According to HSE06, orthorhombic ZnSiP2 in Pca21 has a net magnetization of 0.00 μ_B/atom. At the r²SCAN level, Na2P3H in P-1 shows a net magnetization of 0.00 μ_B/atom. According to r²SCAN+rVV10, trigonal Pd2La3KTe3 in P-3m1 has a net magnetization of 0.00 μ_B/atom. At the r²SCAN level, monoclinic Mo3LiO2N2 in P21/m shows a net magnetization of 0.00 μ_B/atom. According to r²SCAN, orthorhombic CoSi in Cmcm has a net magnetization of 0.00 μ_B/atom. At the r²SCAN+rVV10 level, KNdS2 in R-3m (remark: 4f moments left out) shows a net magnetization of 0.00 μ_B/atom. At the r²SCAN+U level, cubic Mo5O12 in P213 shows a net magnetization of 0.00 μ_B/atom. At the r²SCAN level, Cd8Zn24OTe31 in R3m shows a net magnetization of 0.00 μ_B/atom. At the r²SCAN level, orthorhombic InCl in Cmcm shows a net magnetization of 0.00 μ_B/atom. According to HSEsol, cubic Ga2HgO4 in Fd-3m has a net magnetization of 0.00 μ_B/atom. At the r²SCAN level, tetragonal Y4O4TeF2 in I4/mmm shows a net magnetization of 0.00 μ_B/atom. At the r²SCAN level, tetragonal Zr2NaN3 in I4/mmm shows a net magnetization of 0.00 μ_B/atom. At the r²SCAN level, hexagonal WTa2B2C2 in P63/mmc (remark: the magnetic order is undecided) shows a net magnetization of 0.08 μ_B/atom. At the r²SCAN level, orthorhombic Ta3LuO9 in Pmc21 shows a net magnetization of 0.00 μ_B/atom. According to r²SCAN, CuNi2S4 in Fd-3m has a net magnetization of 0.14 μ_B/atom. At the r²SCAN level, monoclinic V2NiO6 in C2/m (remark: the magnetic order is undecided) shows a net magnetization of 0.22 μ_B/atom. According to r²SCANh, triclinic BiAg32O16N15S8 in P1 has a net magnetization of 0.00 μ_B/atom. At the r²SCAN+rVV10 level, monoclinic SnZn2MgPN5 in P21 shows a net magnetization of 0.00 μ_B/atom. According to r²SCAN, cubic Ta10Mg6C15 in Im-3m (remark: the magnetic order is undecided) has a net magnetization of 0.03 μ_B/atom. At the r²SCAN level, orthorhombic Al5ZnIr6 in Immm shows a net magnetization of 0.00 μ_B/atom. At the r²SCAN level, rhombohedral Be3Ac4O9 in R32 shows a net magnetization of 0.00 μ_B/atom. According to r²SCAN, Co2Cr3O12 in P21/c has a net magnetization of 0.00 μ_B/atom. According to r²SCAN, tetragonal Al2ZnGeAs4 in P-42m has a net magnetization of 0.00 μ_B/atom. According to r²SCAN+rVV10, tetragonal Co2KSb2 in I4/mmm has a net magnetization of 0.00 μ_B/atom. According to r²SCAN, orthorhombic In2Pt3Zr3Sb in Imm2 has a net magnetization of 0.00 μ_B/atom. According to r²SCAN, tetragonal BeLa2O4 in I4/mmm has a net magnetization of 0.00 μ_B/atom. According to r²SCAN, hexagonal Nb2Ti2Mg5C3O6 in P63/mmc has a net magnetization of 0.00 μ_B/atom. According to r²SCAN, BaScThZrN4 in P2/m has a net magnetization of 0.00 μ_B/atom. At the r²SCAN level, trigonal Ga16Ge15As8Te8 in P3m1 shows a net magnetization of 0.00 μ_B/atom. At the r²SCAN+rVV10 level, Hf3Ni3As4 in I-43d shows a net magnetization of 0.00 μ_B/atom. At the r²SCAN level, Hf12N13 in P-1 shows a net magnetization of 0.00 μ_B/atom. At the r²SCAN level, tetragonal Al2GaNb in I4/mmm shows a net magnetization of 0.00 μ_B/atom.